Simulation summary

the study of doping limits (r²SCAN, against HSE06's band edges) gives Cu2ZnSiTe4 (I-42m, no. 121) a CBM energy minus n-type Fermi-level pinning energy of 0.666 eV and a lowest Fermi level attainable by p-type doping, referenced to the VBM of -0.11 eV.